DFT results

DFT (PBEsol) run on CaHN [#62] finished: transverse sound velocity vt of the polycrystalline aggregate = 3.893 km s⁻¹, ΘD (elastic) = 576.9 K